Simulation summary

Task: estimate the r²SCAN-D4//ωB97X-D3(BJ) result for the H-loss channel forming MoH⁻ in DEA to gaseous MoH2 (remark: not checked against measurements; a ground state's spin is unsure).
Answer: 0 K thermochemical threshold energy 2.01 eV

Q: What does a collision-limit estimate on ωB97M-V//PBE0-D3(BJ) give for the gas-phase reaction Co(acnac)3 → Co(acnac)2 + acnac (acnac: 4-methylamino-3-penten-2-onato) (remark: not checked against measurements; the functionals disagree widely; a ground state's spin is unsure)?
A: The upper limit of log10 k∞ (k∞ in s⁻¹) at 200 °C is 3.9, the upper limit of log10 k∞ (k∞ in s⁻¹) at 300 °C is 7.4 and the upper limit of log10 k∞ (k∞ in s⁻¹) at 400 °C is 9.8.

Q: What does r²SCAN+rVV10 give for the reaction NH3 → NH2* + H* (dissociative adsorption) on Mo(110) with a half-monolayer (2×1) array of O adatoms in 3-fold hollow positions (A = 1.12 nm² per surface cell) (remark: not checked against measurements)?
A: The energy of adsorption before reaction, with negative values for bound states is -1.18 eV, the ΔE_rxn from the separated reactants to the product is -0.85 eV and the product energy referenced to the separated reactants, at the energetically preferred site found is -1.54 eV.

Task: estimate the RPBE ΔSCF on r²SCAN+rVV10 geometries result for a surface Ru atom (bonded to 9 Ru, and to S of the adsorbate; level with the adsorbate-free surface's top heavy atom) beside reacted PhSH (split into C6H5S (on Ru) and H (on Ru)) on clean Ru(0001) surface (surface coverage 0.99 nm⁻²) (remark: its lab check passed, but had no case like this; other products may be lower).
Answer: E_B(Ru 3d5/2) (E_F = 0, calibrated to one experimental line) 279.77 eV and Ru 3d5/2 chemical shift referenced to the substrate's own Ru 3d5/2 line -0.22 eV

Q: What does r²SCAN ΔSCF on HSE06 geometries give for the mean line of the regular O atoms inside the amorphous Al2O3 in a stack of (001) silicon with Al2O3 over an interlayer of SiO2 (remark: one small model of the interface; includes this model's interface dipole)?
A: The Si-VBM-referenced O 1s binding energy E_b with single-line calibration to experiment is 531.94 eV.

Task: estimate the r²SCAN with an RPA correction result for the intrinsic-type stacking fault on the (111) plane of C (Fd-3m).
Answer: fault energy per unit area 304 mJ/m²

Q: What does r²SCAN give for an O atom (bonded to 2 In and 1 Ga; to 3 In and 1 Ga without the defect; 3.78 Å from the defect) at interstitial H (charge -1; as a hydroxyl; nearest metals Ga at 2.4 Å, In at 2.6 Å, In at 2.7 Å, Ga at 2.8 Å and Ga at 2.9 Å) in In-Ga-O in the amorphous phase (In:Ga at. ratio 1:1) (remark: not checked against measurements; a learned potential made the glass; the structure isn't a minimum in HSE06; metals trap two of the electrons, and in HSE06 such forms are almost never as stable as charge +1; includes a lasting rearrangement of the glass; without the cell's charged background, about 0.2 eV higher per unit of positive charge; with the core hole its sign may differ)?
A: The O 1s binding energy shift without final-state effects, relative to the O average in the defect-free film is -0.37 eV and the initial-state contribution to the O 1s binding energy shift, referenced to the same atom with no defect present is -0.53 eV.

Task: estimate the RPBE + transition-state theory with a kT/h prefactor result for the •Si≡C3 defect near the SiO2/4H-SiC(11-20) interface (0.8 Å into the 4H-SiC from interface 2, total charge 0, reaction: Si-H → H in one of that atom's back bonds) (remark: one path at one site in one model; an end point may not be fully relaxed; the same calculation in HSE06 missed its lab check).
Answer: log10(k_forward [s⁻¹]), ZPE included, at 125 °C -26.7 and log10(k_forward [s⁻¹]), ZPE included, at 400 °C -10.3

Q: What does r²SCAN+rVV10 give for aniline adsorbed on Si(100)-(2×1), with one F on each dimer atom (coverage 0.85 per nm², intact)?
A: The net QTAIM charge of the adsorbate is 0.08 e and the adsorption-induced change in vacuum level, ΔE_vac is -0.39 eV.

Q: What does r²SCAN+rVV10 give for MoO2Cl2 adsorbed on a full inhibitor layer of hexafluoroacetylacetone (enol) (bound by Hhfac + OH* → C5HO2F6* + H2O; 2.7 per nm²), less one molecule per cell, on amorphous Al2O3 surface bearing 7.2 OH groups per nm² (A = 1.11 nm² per cell) (remark: not checked against measurements; one patch of a glass that a learned potential made; the slab has a lower form)?
A: The molecular adsorption energy, E(surface + molecule) − E(surface) − E(molecule) is -0.81 eV.

Task: estimate the B2GP-PLYP-D3(BJ)//ωB97X-D3(BJ) result for the dipolar dissociation (DD) channel e⁻ + CuCl2 → Cl⁻ + [CuCl]⁺ + e⁻ (gas phase) (remark: not checked against measurements).
Answer: 0 K thermochemical threshold energy 8.45 eV

Task: estimate the optB88-vdW//rev-vdW-DF2 result for CCHCH2CHCCCH2CO adsorbed on the Ir (111) facet (remark: the same calculation in rev-vdW-DF2 missed its lab check).
Answer: formation energy taking CH4(g), H2O(g) and H2(g) as reference states 7.29 eV

Q: What does r²SCAN+rVV10//rev-vdW-DF2 give for SiCl2N(CH3)2 adsorbed on Si-terminated TiSi(210) (axes b < c < a) (remark: the same calculation in rev-vdW-DF2 missed its lab check)?
A: The formation energy w.r.t. CH4(g), NH3(g), SiH4(g), HCl(g) and H2(g) is -1.77 eV.

Q: What does r²SCAN-D4//ωB97X-D3(BJ) give for gaseous V(SiH3)3 (name: tris(silyl)vanadium) (remark: not checked against measurements)?
A: The IE_v is 7.06 eV, the IP_ad (cation rearranges during geometry optimization) is 5.85 eV, the vertical electron affinity EA_v is 1.24 eV, the adiabatic EA is 2.43 eV and the negative-ion vertical detachment energy is 3.00 eV.

Task: estimate the optB88-vdW//rev-vdW-DF2 result for the reaction SiH3CH3(g) → SiC(s) + 3 H2(g) (remark: not checked against measurements).
Answer: ZPE-uncorrected reaction energy (electronic energies only) 0.03 eV, ΔG_rxn (200 °C, each gas at 1 bar) -1.17 eV, ΔG_rxn (300 °C, each gas at 1 bar) -1.35 eV and ΔG_rxn (400 °C, each gas at 1 bar) -1.53 eV

Q: What does B2GP-PLYP-D3(BJ)//ωB97X-D3(BJ) give for the gas-phase dissociative ionization e⁻ + BH(OMe) → BH⁺ + OCH3 + 2 e⁻ (remark: not checked against measurements)?
A: The 0 K thermochemical threshold energy is 14.72 eV.